crystal	system	method	remark	¹⁷O quadrupole coupling C_Q (eQV_zz/h) [MHz]
low-density amorphous InGaZnO₄ (4.75 g/cm³)	O atom (bonded to 2 Ga and 1 Zn; 2.95 Å from the defect) at interstitial H (charge -1; as H on metal; nearest metals In at 1.8 Å, Ga at 3.0 Å, Ga at 3.0 Å, In at 3.0 Å and Zn at 3.1 Å)	LAK on r2SCAN geometries	such values missed their lab check; a learned potential made the glass; usually not the lowest form at this charge	5.66